Computed values

Y2PtSi [Amm2], neutral Si vacancy, 24-atom cell, from the pure elements
functional: DFT-HSE06
remark: doubtful: it includes the strain energy of another functional's geometry
defect formation energy: 1.7 eV

Ge2NbRu3 [P4/mmm], Vac_Ge^{0}, relative to the pure elements, supercell of 24 atoms
functional: DFT-HSE06
remark: doubtful: it includes the strain energy of another functional's geometry
defect formation energy: 1.7 eV

SrCaTi2O6 [I-42m], neutral Sr-on-Ca antisite, 40-atom cell, from the pure elements
functional: MACE-MPA-0 (machine-learned potential)
defect formation energy: -0.1 eV

Au13Pd3 [Amm2], Vac_Pd^{0} (next to 11 Au and 1 Pd), supercell of 32 atoms, under palladium-rich conditions
functional: DFT-HSE06
remark: doubtful: it includes the strain energy of another functional's geometry
defect formation energy: 1.2 eV

ordered CdS0.2Se0.8 [I-4], Se_i^{0}, relative to the pure elements, supercell of 30 atoms
functional: DFT (LDA)
remark: doubtful: it includes the strain energy of another functional's geometry
defect formation energy: 1.3 eV

InIr2Ti2 [P4/mbm], Ti_In^{0}, relative to the pure elements, supercell of 30 atoms
functional: DFT-HSE06
remark: doubtful: it includes the strain energy of another functional's geometry
defect formation energy: -0.1 eV

Pb7S3Se3Te [Cm], Vac_Se^{0} (site 2 of 3), relative to the pure elements, supercell of 42 atoms
functional: r2SCAN+SOC
remark: doubtful: it includes the strain energy of another functional's geometry
defect formation energy: 2.2 eV

C3NTi3V [R3m], Va_C^{0} (site 1 of 3), relative to the pure elements, supercell of 32 atoms
functional: PET-OMat-S (machine-learned potential)
defect formation energy: 1.0 eV

Ba3Fe2O5Te [P4/mmm], Vac_Fe^{0}, relative to the pure elements, supercell of 33 atoms
functional: DFT-PBEsol
remark: not the ground state
defect formation energy: 1.0 eV

CoIn3Pd12 [P4/mmm], Vac_In^{0} (site 1 of 2), relative to the pure elements, supercell of 32 atoms
functional: MACE-MPA-0 (machine-learned potential)
defect formation energy: 3.3 eV

YScPd [P31m], neutral Pd vacancy (9-fold site), 27-atom cell, from the pure elements
functional: DFT-PBEsol
defect formation energy: 3.2 eV

ordered AlAs0.2Sb0.8 [I-4], Al_Sb^{0}, relative to the pure elements, supercell of 40 atoms
functional: DFT-HSE06
remark: doubtful: it includes the strain energy of another functional's geometry
defect formation energy: 3.1 eV

AlIn4N6Sc [C2], Vac_N^{0} (next to 3 In and 1 Sc), relative to the pure elements, supercell of 36 atoms
functional: MS1
remark: doubtful: it includes the strain energy of another functional's geometry
defect formation energy: 1.7 eV

La2O6RuSr [R-3], Vac_La^{0}, relative to the pure elements, supercell of 30 atoms
functional: DFT-HSE06
defect formation energy: 7.7 eV

Au8Ga2Mg [P-1], Vac_Ga^{0}, relative to the pure elements, supercell of 33 atoms
functional: DFT-HSE06
remark: doubtful: it includes the strain energy of another functional's geometry
defect formation energy: 0.7 eV

ordered Mg0.5Zn0.5Sc [P4/mmm], Zn_Sc^{0}, relative to the pure elements, supercell of 32 atoms
functional: optPBE-vdW
remark: doubtful: it includes the strain energy of another functional's geometry
defect formation energy: 0.4 eV

ordered ZnS0.125Se0.875 [P3m1], Vac_Se^{0} (site 7 of 7), relative to the pure elements, supercell of 48 atoms
functional: SOGGA11
remark: doubtful: it includes the strain energy of another functional's geometry
defect formation energy: 2.6 eV

CuOY3 [Cmcm], Vac_O^{0}, relative to the pure elements, supercell of 30 atoms
functional: MACE-MPA-0 (machine-learned potential)
defect formation energy: 6.0 eV

In3Ga4Sb7 [P1], neutral Sb interstitial, 28-atom cell, from the pure elements
functional: DFT-r2SCAN
remark: doubtful: it includes the strain energy of another functional's geometry
defect formation energy: 3.5 eV

ordered Cd0.25Zn0.75S [R3m], Vac_S^{0} (site 1 of 4), relative to the pure elements, supercell of 32 atoms
functional: DFT-HSE06
remark: doubtful: it includes the strain energy of another functional's geometry
defect formation energy: 3.9 eV

Ge6HfTiW [P2], Vac_Hf^{0}, relative to the pure elements, supercell of 36 atoms
functional: DFT-HSE06
remark: doubtful: it includes the strain energy of another functional's geometry
defect formation energy: 3.4 eV

C3Hf4S [R-3m], Vac_Hf^{0} (3-fold site), relative to the pure elements, supercell of 32 atoms
functional: rev-vdW-DF2
remark: doubtful: it includes the strain energy of another functional's geometry
defect formation energy: 3.3 eV

AgMo3 [Cmmm], Vac_Ag^{0}, supercell of 36 atoms, under molybdenum-rich conditions
functional: PET-OMat-S (machine-learned potential)
defect formation energy: 1.8 eV

Ba2Bi4CaPd3 [P-4m2], Vac_Ba^{0}, relative to the pure elements, supercell of 30 atoms
functional: DFT-PBEsol
defect formation energy: 3.7 eV